DFT results

PBEsol predicts that hcp Li (space group P63/mmc) (-1% uniaxial strain along [11-20]) has an electronic density of states near the Fermi level (within about 0.2 eV) of 0.491 states/eV per atom and a mean magnitude of the group velocity on the Fermi surface of 7.666 10⁵ m/s.
r²SCAN+rVV10 gives tin silicide (SnSi₃) (space group Pmma, no. 51) (+4.5% [010] uniaxial strain) (remark: doubtful: the k-mesh, or the interpolation on it, may be too coarse) an electronic density of states near the Fermi level (within about 0.2 eV) of 0.146 states/eV per atom.
PBE gives Ti2V2Si3Ge (space group Pmm2) (+1.5% uniaxial strain along [001]) an electronic density of states near the Fermi level (within about 0.2 eV) of 0.659 states/eV per atom.
WC predicts that GeSb2Te4 (space group R-3m) (remark: doubtful) has an electronic density of states near the Fermi level (within about 0.2 eV) of 0.335 states/eV per atom.
PBEsol predicts that intermetallic PtCuAl₂ (space group P2₁, no. 4) (strained +3.6% in shear between [100] and [010]) has an electronic density of states near the Fermi level (within about 0.2 eV) of 0.254 states/eV per atom, a strain energy E_s of 1.692 meV/atom and a shear stress component of 1.287 GPa.
revPBE predicts that InTe (space group F-43m) has an electronic density of states near the Fermi level (within about 0.2 eV) of 0.818 states/eV per atom and a mean magnitude of the group velocity on the Fermi surface of 4.020 10⁵ m/s.
PBE predicts that molybdenum tungsten nitride (MoWN₂) (space group P4/mmm, no. 123) (lattice parameters set to ZrWN₂ values) has an electronic density of states near the Fermi level (within about 0.2 eV) of 0.767 states/eV per atom and a mean magnitude of the group velocity on the Fermi surface of 5.063 10⁵ m/s.
PBEsol predicts that RbP₃C₅ (space group Amm2, no. 38) has an electronic density of states near the Fermi level (within about 0.2 eV) of 0.114 states/eV per atom.
PBE gives intermetallic PdMg₃ (space group Pm-3m, no. 221) an electronic density of states near the Fermi level (within about 0.2 eV) of 0.329 states/eV per atom, a mean magnitude of the group velocity on the Fermi surface of 9.884 10⁵ m/s, a VRH shear modulus G of 28.89 GPa, a Hill-averaged Young's modulus of 74.99 GPa, a C11 of 77.30 GPa and a C12 of 54.04 GPa.
optB88-vdW predicts that Al₂Zr₄CN (space group P-3m1, no. 164) has an electronic density of states near the Fermi level (within about 0.2 eV) of 0.376 states/eV per atom.
PBE+D3(BJ) predicts that Si₃C (space group R3m, no. 160) has an electronic density of states near the Fermi level (within about 0.2 eV) of 0.185 states/eV per atom and a mean magnitude of the group velocity on the Fermi surface of 6.412 10⁵ m/s.
MS2 predicts that rock-salt SnSb (remark: doubtful) has an electronic density of states near the Fermi level (within about 0.2 eV) of 0.430 states/eV per atom.